Calculated properties

formula  space group  theory  remark  top zone-centre optical mode [cm^-1]
monoclinic CuPtTeO₆  C2/c, No. 15  r2SCAN meta-GGA  without LO-TO splitting  671
Pb6LaO7Br  Cmcm  r²SCAN+rVV10  without LO-TO splitting  551
orthorhombic AgScZrSe₄  Imma, No. 74  r²SCAN+rVV10  without LO-TO splitting  286
orthorhombic Ca₃InP₃  Pnma, No. 62  r2SCAN meta-GGA  without LO-TO splitting  328
triclinic CuMnO₃  P1̄, No. 2  r²SCAN+U  without LO-TO splitting  690
rhombohedral Rb₂Sr(SeO₄)₂  R3̄m, No. 166  r2SCAN meta-GGA  has imaginary modes; without LO-TO splitting  905
Rb6I5  C2/m  r²SCAN+rVV10  without LO-TO splitting  87
Sr₂ZnGe₂O₇ melilite  -  r2SCAN meta-GGA  without LO-TO splitting  853